Formula & Symmetry & Case & experiment & Theory & Result \\
\hline
TiCoSi & P-62m & Au substituting for Si (next to 6 Co and 3 Ti), 1 in 9 & - & r2SCAN & density of states within about 0.4 eV of the Fermi level 0.664 states/eV per atom \\
Ag$_{3}$AsO$_{4}$ (silver arsenate) & P$\bar{4}$3n & scandium substitutional on arsenic (ScAs), 1 in every 4 substituted & - & HISS & density of states within about 0.4 eV of the Fermi level 0.331 states/eV per atom \\
BaPdZn2 & Cmcm & Co substituting for Pd, 1 in 8 & - & PBEsol & density of states within about 0.4 eV of the Fermi level 0.522 states/eV per atom \\
gillardite (H$_{6}$Cu$_{3}$NiO$_{6}$Cl$_{2}$) & - & neutral hydrogen interstitial (H$_{\mathrm{i}}$), cell size N$_{atoms}$ = 36 & - & PBEsol & density of states within about 0.4 eV of the Fermi level 0.263 states/eV per atom; spin polarisation near the Fermi level 1.64 %; largest spin moment on one atom 1.466 μB \\
Sc$_{2}$CuSe & P2$_{1}$/m & sulfur substitutional on selenium (SSe), 1 in every 8 substituted & - & HSE06 & density of states within about 0.4 eV of the Fermi level 0.450 states/eV per atom \\
L12 MnPt$_{3}$ & Pm$\bar{3}$m & - & ordered moment = 3.6 μB (for Mn) & r2SCAN & density of states within about 0.4 eV of the Fermi level 0.661 states/eV per atom; spin polarisation near the Fermi level 13.95 %; largest spin moment on one atom 3.982 μB \\
Nb$_{7}$Rh & R$\bar{3}$m & neutral rhodium on the niobium site (RhNb) (site 1 of 3), cell size N$_{atoms}$ = 32 & - & HSE06 & density of states within about 0.4 eV of the Fermi level 0.686 states/eV per atom \\
CoWP$_{2}$ & P6$_{3}$/mmc & aluminum substitutional on cobalt (AlCo), 1 in every 8 substituted & - & r2SCAN-L & density of states within about 0.4 eV of the Fermi level 0.404 states/eV per atom \\
Zr$_{5}$Rh$_{2}$Pt & Fmmm & silver substitutional on rhodium (AgRh), 1 in every 8 substituted & - & r2SCAN+rVV10 & density of states within about 0.4 eV of the Fermi level 1.018 states/eV per atom \\
AuCu$_{2}$Sn$_{3}$ & P$\bar{3}$m1 & - & - & HSE12 & density of states within about 0.4 eV of the Fermi level 0.252 states/eV per atom \\
CuGePSe & R3m & - & - & optB88-vdW & density of states within about 0.4 eV of the Fermi level 0.197 states/eV per atom \\
LaZrNi8B2 & P6/mmm & neutral Zr-on-Ni antisite (6-fold site), 36-atom cell & - & r2SCAN+rVV10 & density of states within about 0.4 eV of the Fermi level 0.539 states/eV per atom \\
Hf$_{3}$NbPt$_{4}$Ge$_{4}$ & Pm & - & - & PBEsol & density of states within about 0.4 eV of the Fermi level 0.393 states/eV per atom; energy of mixing from HfPtGe and NbPtGe in the Pnma structure 2.472 meV/atom \\
Pt$_{2}$Zn$_{3}$Sn$_{2}$ & P6$_{3}$/mmc & neutral platinum on the zinc site (PtZn) (9-fold site), cell size N$_{atoms}$ = 42 & - & PBEsol & density of states within about 0.4 eV of the Fermi level 0.285 states/eV per atom \\
Ta$_{3}$Ni$_{2}$ & I4/mmm & - & - & r2SCAN+SOC & density of states within about 0.4 eV of the Fermi level 0.740 states/eV per atom \\
Cr$_{4}$Fe$_{5}$ & I4/mmm & cobalt substitutional on chromium (CoCr), 1 in every 12 substituted & - & PBEsol & density of states within about 0.4 eV of the Fermi level 1.028 states/eV per atom; spin polarisation near the Fermi level 6.63 %; net spin moment of the cell 29.95 μB; largest spin moment on one atom 2.096 μB \\